Simulation summary

orthorhombic Sr3SnAs4 (#62)
functional: r2SCAN+rVV10
average volume of strontium atoms by Bader partitioning: 21.0 Å³
average volume of tin atoms by Bader partitioning: 23.2 Å³
average volume of arsenic atoms by Bader partitioning: 36.1 Å³

NiSiSb (P21/c)
functional: r2SCAN meta-GGA
average volume of nickel atoms by Bader partitioning: 13.4 Å³
average volume of silicon atoms by Bader partitioning: 15.3 Å³
average volume of antimony atoms by Bader partitioning: 22.5 Å³

hexagonal LaIrAs (#194)
functional: r2SCAN meta-GGA
average volume of lanthanum atoms by Bader partitioning: 20.9 Å³
average volume of iridium atoms by Bader partitioning: 24.8 Å³
average volume of arsenic atoms by Bader partitioning: 20.9 Å³

VFe2Pd9 (P4/mmm)
functional: r2SCAN meta-GGA
average volume of vanadium atoms by Bader partitioning: 10.0 Å³
average volume of iron atoms by Bader partitioning: 10.9 Å³
average volume of palladium atoms by Bader partitioning: 15.7 Å³

orthorhombic FrRbTe2 (#62)
functional: r2SCAN+rVV10
average volume of francium atoms by Bader partitioning: 47.4 Å³
average volume of rubidium atoms by Bader partitioning: 32.0 Å³
average volume of tellurium atoms by Bader partitioning: 55.3 Å³

monoclinic Ba2WF8 (#12)
functional: r2SCAN+U
average volume of barium atoms by Bader partitioning: 24.5 Å³
average volume of tungsten atoms by Bader partitioning: 11.7 Å³
average volume of fluorine atoms by Bader partitioning: 16.6 Å³

monoclinic LiInGaCl5 (#15)
functional: r2SCAN+rVV10
average volume of lithium atoms by Bader partitioning: 3.9 Å³
average volume of indium atoms by Bader partitioning: 30.2 Å³
average volume of gallium atoms by Bader partitioning: 11.0 Å³
average volume of chlorine atoms by Bader partitioning: 32.7 Å³

tetragonal Cs2MgBr4 (#139)
functional: r2SCAN+rVV10
average volume of cesium atoms by Bader partitioning: 38.7 Å³
average volume of magnesium atoms by Bader partitioning: 6.0 Å³
average volume of bromine atoms by Bader partitioning: 39.8 Å³

trigonal Rb2LiRhCl6 (#164)
functional: r2SCAN+rVV10
average volume of rubidium atoms by Bader partitioning: 27.4 Å³
average volume of lithium atoms by Bader partitioning: 3.4 Å³
average volume of rhodium atoms by Bader partitioning: 13.1 Å³
average volume of chlorine atoms by Bader partitioning: 28.7 Å³

orthorhombic calcium hafnium sulfide (CaHfS3) (#62)
functional: r2SCAN meta-GGA
average volume of calcium atoms by Bader partitioning: 13.5 Å³
average volume of hafnium atoms by Bader partitioning: 12.2 Å³
average volume of sulfur atoms by Bader partitioning: 27.9 Å³

D022-TiGa3 (#139)
functional: r2SCAN meta-GGA
average volume of titanium atoms by Bader partitioning: 11.1 Å³
average volume of gallium atoms by Bader partitioning: 16.9 Å³

Hf3Rh4Zn (P4/mmm)
functional: r2SCAN meta-GGA
average volume of hafnium atoms by Bader partitioning: 12.7 Å³
average volume of rhodium atoms by Bader partitioning: 19.8 Å³
average volume of zinc atoms by Bader partitioning: 12.8 Å³

monoclinic SrLa2YS4 (#10)
functional: r2SCAN meta-GGA
average volume of strontium atoms by Bader partitioning: 17.7 Å³
average volume of lanthanum atoms by Bader partitioning: 23.1 Å³
average volume of yttrium atoms by Bader partitioning: 16.0 Å³
average volume of sulfur atoms by Bader partitioning: 29.4 Å³

monoclinic CuGaTiTe3 (#11)
functional: r2SCAN+rVV10
average volume of copper atoms by Bader partitioning: 14.2 Å³
average volume of gallium atoms by Bader partitioning: 21.3 Å³
average volume of titanium atoms by Bader partitioning: 11.1 Å³
average volume of tellurium atoms by Bader partitioning: 33.6 Å³

orthorhombic TcP4 (#61)
functional: r2SCAN meta-GGA
average volume of technetium atoms by Bader partitioning: 14.9 Å³
average volume of phosphorus atoms by Bader partitioning: 15.9 Å³

hexagonal Sc3Zr3IrTe2 (#189)
functional: r2SCAN meta-GGA
average volume of scandium atoms by Bader partitioning: 11.9 Å³
average volume of zirconium atoms by Bader partitioning: 20.4 Å³
average volume of iridium atoms by Bader partitioning: 31.6 Å³
average volume of tellurium atoms by Bader partitioning: 32.5 Å³